DFT results

According to DFT-PBE, MgPd (P4/mmm) has a shear modulus of 38 GPa and a Young's modulus of 100 GPa. According to DFT-r2SCAN, Li4Mo3O11 (C2) has a shear modulus of 12.5 GPa and a Young's modulus of 33 GPa. At the DFT-r2SCAN level, Gd2Ni2Pb (Cmmm) shows a shear modulus of 29 GPa and a Young's modulus of 77 GPa. At the DFT-r2SCAN level, antiperovskite Lu3AlC shows a shear modulus of 82 GPa and a Young's modulus of 191 GPa. At the DFT-r2SCAN level, LiMgAlF6 (P312) shows a shear modulus of 68.4 GPa and a Young's modulus of 168 GPa. According to DFT-r2SCAN, ScIn2Sn (I4/mmm) (no spin) has a shear modulus of 37 GPa and a Young's modulus of 93 GPa. According to r2SCAN+rVV10, CsAuBiAs (C2221) has a shear modulus of 9 GPa and a Young's modulus of 25 GPa. According to DFT-PBE, Hf2Rh3Si2 (Pbam) has a shear modulus of 92.1 GPa and a Young's modulus of 239 GPa. At the DFT-PBE level, EuRe4Si2 (Cmmm) shows a shear modulus of 94 GPa and a Young's modulus of 236 GPa. At the DFT-r2SCAN level, TlYbS2 (R-3m) shows a shear modulus of 27 GPa and a Young's modulus of 69 GPa. At the DFT-r2SCAN level, RbEuO2 (R-3m) shows a shear modulus of 43 GPa and a Young's modulus of 109 GPa. According to r2SCAN+rVV10, PbB2O3F2 (Iba2) has a shear modulus of 46 GPa and a Young's modulus of 116 GPa. According to DFT-r2SCAN, RbRh2Ge2 (I4/mmm) has a shear modulus of 27 GPa and a Young's modulus of 65 GPa. According to DFT-r2SCAN, scheelite-type hafnium germanate has a shear modulus of 104 GPa and a Young's modulus of 273 GPa. According to DFT-r2SCAN, V2Be2SiB (Cmcm) has a shear modulus of 177 GPa and a Young's modulus of 415 GPa. According to r2SCAN+rVV10, CsPrCdTe3 (Cmcm) has a shear modulus of 13 GPa and a Young's modulus of 31 GPa. At the DFT-r2SCAN level, LiEuBi (Pnma) shows a shear modulus of 27 GPa and a Young's modulus of 64 GPa. According to DFT-PBE, HfIrSi (Pnma) has a shear modulus of 113.3 GPa and a Young's modulus of 289 GPa. At the DFT-r2SCAN level, ScW2O6 (P42/mnm) shows a shear modulus of 102 GPa and a Young's modulus of 271 GPa. According to DFT-r2SCAN, EuSiN2 (P21/c) has a shear modulus of 38 GPa and a Young's modulus of 101 GPa. According to r2SCAN+rVV10, Cs3HgBr5 (I4/mcm) has a shear modulus of 7 GPa and a Young's modulus of 18 GPa. At the DFT-r2SCAN level, C14 YbOs2 (no spin) shows a shear modulus of 57 GPa and a Young's modulus of 157 GPa. At the DFT-PBE level, EuBi2O4Cl (P4/mmm) shows a shear modulus of 28 GPa and a Young's modulus of 73 GPa. According to r2SCAN+U, chromium antimonate (P-421m) has a shear modulus of 116 GPa and a Young's modulus of 295 GPa.